With GGA-PBEsol, we obtain for V6WO12 (R-3, no. 148) a volume of 9.9 Å³/atom.

With MACE-MPA-0 (machine-learned potential), we obtain for Pb4SnSe2STe2 (Amm2, no. 38) a volume of 31.4 Å³/atom.

With GGA-PBEsol, we obtain for Mg4ZrTi3O12 (P-1) a volume of 10.2 Å³/atom.

Calculations on In12SeS3 (R-3m, no. 166) with r²SCAN yield a volume of 25.7 Å³/atom.

Calculations on Ti3Sn (Pmmn, no. 59) with PET-OMAD-S (machine-learned potential) yield a volume of 17.4 Å³/atom.

Calculations on Rh2AlGaGe (Cm) with GGA-PBEsol yield a volume of 15.4 Å³/atom.

With r²SCAN, we obtain for Cs2TlSb (P2_1/m, no. 11) a volume of 50.0 Å³/atom.

Calculations on RbSmC2O6 (C2/c) with PET-OMat-S (machine-learned potential) yield a volume of 14.7 Å³/atom.